Computed values

r2SCAN+rVV10 shifted to the HSE06 gap run on C8H24N4P4 [No. 88] finished: refractive index at 589 nm (across c) = 1.65, refractive index at 589 nm (along c) = 1.62
GW (G0W0@r2SCAN) run on ZnAlON [No. 29] finished: calculated least direct gap = 4.35 eV, quasiparticle weight at valence top = 0.79, quasiparticle weight at conduction bottom = 0.83, calculated band gap with spin-orbit coupling = 4.35 eV, calculated least direct gap with spin-orbit coupling = 4.35 eV
r2SCAN+rVV10 shifted to the HSE06 gap run on K2TlRhBr6 [No. 148] finished: refractive index at long wavelengths = 2.19, electronic permittivity = 4.81, refractive index at 589 nm = 2.57, birefringence at long wavelengths = 0.068, birefringence at 589 nm = 0.177, onset of direct absorption at 1 per μm = 2.33 eV
r2SCAN shifted to the HSE06 gap with spin–orbit coupling run on alpha-BeI2 finished: refractive index at long wavelengths = 1.99, electronic permittivity = 3.95, refractive index at 589 nm = 2.04, birefringence at long wavelengths = 0.075, birefringence at 589 nm = 0.083, Abbe number = 27; vs experimental value: refractive index 1.954 (orthorhombic, at 589 nm, middle principal value)